Calculated properties

Compound	Theory	Mean Fermi speed [10⁵ m/s]	c11 [GPa]	c12 [GPa]	c44 [GPa]
body-centered cubic silver	GGA-PBEsol	13.74	108.0	118.9	67.58